Simulation summary

3R-NbS2, strained +4.5% in shear between [11-20] and [0001] / PBEsol+DMFT / largest persistent d-electron local moment in the paramagnet 0.254 μB / largest instantaneous d-electron local moment 1.689 μB / m*/m_band 1.180
Ca5MgTe6 in P31m / optB88-vdW / CBM effective mass 0.35 m0
Cu2HgCl3I in P1 / DFT (PBEsol) / bulk modulus B 22 GPa
NaAgFeBr4 in P2/m / DFT (PBEsol) / V/N 27 Å³ per atom
PdAg3 in P6_3/mmc / r2SCAN meta-GGA / ρab (phonon-limited, 300 K) 2.111 micro-ohm cm / ρc (phonon-limited, 300 K) 1.896 micro-ohm cm / electron-phonon mass enhancement parameter λ 0.098 / electronic mean free path at T = 300 K 53.38 nm
Ca2MgRu2 in Immm / HSE06 hybrid DFT / V/N 22 Å³ per atom
CaGe2Ir2 in I4/mmm / DFT-LDA / electronic density of states near the Fermi level (within about 0.2 eV) 0.653 states/eV per atom
Ba3PCl3 in Pm-3m, lattice fixed to that of Sr3PCl3 / DFT (PBEsol) / computed direct band gap 0.169 eV